| crystal | space group | case | functional | remark | work function [eV] |
|---|---|---|---|---|---|
| IrCu3 intermetallic | P63/mmc, No. 194 | (10-10) surface plane, film thickness 4.5 Å | r2SCAN+D3(BJ) | - | 4.96 |
| CaGa4 | I4/mmm | (100) surface, 10.8 Å film | r2SCAN meta-GGA | - | 3.97 |
| (1 1 0) Heusler InPd2Ti surface | - | film thickness 6.7 Å | HSE06 hybrid DFT | - | 4.24 |
| Ti5GeSb2 | I4/mcm | (101) surface, 9.2 Å film | BEEF-vdW | - | 4.05 |
| ReMoS3Te | Pm, No. 6 | 2D sheet, layer number N = 1 | HSE06+D3(BJ) | doubtful | 3.90 |
| FeIrGa intermetallic | P-62m, No. 189 | (10-10) surface plane, film thickness 16.4 Å | DFT-LDA | - | 4.99 |
| barium manganese nitride (Ba3MnN3) | P63/m, No. 176 | (0001) surface plane, film thickness 5.4 Å | r2SCAN+SOC | - | 2.30 |
| MgAg2In intermetallic | Fm-3m, No. 225 | (1 1 0) surface plane, film thickness 4.7 Å | MS-B86bl | - | 4.01 |
| AuAg intermetallic | Pmma, No. 51 | (0 0 1) surface plane, film thickness 20.0 Å | DFT (PBEsol) | - | 5.06 |
| WFe2Ni intermetallic | I-4m2, No. 119 | (1 0 0) surface plane, film thickness 3.6 Å | r2SCAN meta-GGA | - | 4.52 |
| (1 1 0) Ti8N3O2 surface | C2/m, No. 12 | film thickness 5.0 Å | r2SCAN meta-GGA | - | 3.53 |
| Au2AgZn intermetallic | R-3m, No. 166 | (11-20) surface plane, film thickness 13.1 Å | HSE06 hybrid DFT | - | 4.38 |
| Fe3Co2Pt | P-3m1 | (10-10) surface, 3.5 Å film | r2SCAN meta-GGA | - | 3.97 |
| Ti2WB2 | - | (100) film, about 9 Å thick (on the ordered crystal's own axes), with Hf for the outermost Ti | r2SCAN meta-GGA | - | 3.68 |
| LaGa3Al intermetallic | I4mm, No. 107 | (1 0 0) surface plane, film thickness 4.5 Å | HSEsol | - | 4.41 |
| Sr2In3Bi2 | C2/m | (100) surface, 11.2 Å film | rVV10 | - | 3.82 |